First-principles data

crystal & system & theory & result \\
\hline
low-cristobalite SiO2(101) with 4.9 single silanol groups per square nanometre & reaction O-VO(OiPr)2* + H2O + H2O → O-VO(OH)(OiPr)* + iPrOH + H2O (co-reactant's ligand exchange; following O-H* + VO(OiPr)3 → O-VO(OiPr)2* + iPrOH; the grafted V is bonded to one O of the surface), 1.63 nm² slab cell & r²SCAN+rVV10 & Bader charge of the reacting V atom at the transition state 2.29 e \\
chlorinated monoclinic HfO2(-111) (2.3 terminal Cl nm⁻², 6.9 bridging Cl nm⁻²) & recoil ejection of O from the surface, outward normal impulse on the oxygen atom, bound to the surface via 4 hafnium neighbors and recessed 3.14 Å from the highest atom, 1.31 nm² simulation cell at 0 K & DFT (r2SCAN) & mean length of its O-Hf bonds to the surface (before the kick) 2.20 Å; Bader charge of the kicked O (before the kick) -1.33 e; mean Bader charge of the Hf bonded to it (before the kick) 2.58 e \\